{"compound": "D023 MnPd3", "system": "magnetic ordering: ferromagnetic", "method": "PBEsol", "remark": "doubtful", "density of states within about 0.4 eV of the Fermi energy [states/eV per atom]": 0.860, "DOS spin polarization near E_F [%]": 7.29}
{"compound": "tetragonal RuCoIr2Si8", "space_group": "#99", "method": "PW91", "density of states within about 0.4 eV of the Fermi energy [states/eV per atom]": 0.406}